Calculated properties

HLE17 run on InAlPAs [P3m1] finished: hole conductivity effective mass (directional harmonic mean) = 0.231 m_0
LAK run on InAl4As4Sb [I-4m2], +1.6% biaxial strain in the (001) plane finished: hole conductivity effective mass (directional harmonic mean) = 0.256 m_0